* TlAlMo2O8 [P-3m1]: DFT-r2SCAN lowest optical phonon frequency at Γ (imaginary shown as negative) -27.85 cm⁻¹, average ε∞ 3.257, directionally averaged long-wavelength refractive index 1.805
* HfPd2Sn [Fm-3m], with the lattice vectors of LiPd2Sn: DFT-PBEsol lowest optical phonon frequency at Γ (imaginary shown as negative) 137.4 cm⁻¹
* Al2GeO6Zn [R3]: DFT-r2SCAN lowest optical phonon frequency at Γ (imaginary shown as negative) 138.2 cm⁻¹
* As2La6PSb3 [C2/m]: DFT-PBEsol lowest optical phonon frequency at Γ (imaginary shown as negative) 75.84 cm⁻¹
* Cd2Hg2MgTe5 [R3m], +2% biaxial strain parallel to (0001): DFT-PBEsol lowest optical phonon frequency at Γ (imaginary shown as negative) 16.90 cm⁻¹
* calcium metavanadate [C2/m]: DFT-PBEsol lowest optical phonon frequency at Γ (imaginary shown as negative) 107.3 cm⁻¹
* S4Se2Sn3 [C2/m]: rVV10 lowest optical phonon frequency at Γ (imaginary shown as negative) 43.68 cm⁻¹
* rock-salt titanium carbide, under uniaxial strain of +2% in the [111] direction, other dimensions fixed: DFT (LDA) lowest optical phonon frequency at Γ (imaginary shown as negative) 526.9 cm⁻¹
* discandium carbide [P-3m1], +0.5% biaxial strain parallel to (0001): DFT-PBEsol lowest optical phonon frequency at Γ (imaginary shown as negative) 209.4 cm⁻¹
* Ca2CdRh3 [R-3m], with the lattice vectors of Ca2Rh3Zn: DFT-r2SCAN lowest optical phonon frequency at Γ (imaginary shown as negative) 73.92 cm⁻¹
* AgSSeY [P3m1]: DFT-HSE06 lowest optical phonon frequency at Γ (imaginary shown as negative) 15.41 cm⁻¹
* BeHg2MgTe4 [I-42m]: DFT-PBEsol lowest optical phonon frequency at Γ (imaginary shown as negative) 30.94 cm⁻¹
* Hf3S2Se3Te [P3m1]: r2SCAN+rVV10 lowest optical phonon frequency at Γ (imaginary shown as negative) 17.55 cm⁻¹
* CaGeN [P4/nmm], uniaxial [001] strain of +1%: DFT-HSE06 lowest optical phonon frequency at Γ (imaginary shown as negative) 130.0 cm⁻¹
* La2BiO2 [I4/mmm]: SevenNet-l3i5 (machine-learned potential) lowest optical phonon frequency at Γ (imaginary shown as negative) 52.86 cm⁻¹
* AgAt2H4Li5 [C222]: DFT-r2SCAN lowest optical phonon frequency at Γ (imaginary shown as negative) -198.2 cm⁻¹, average ε∞ 4.926, directionally averaged long-wavelength refractive index 2.219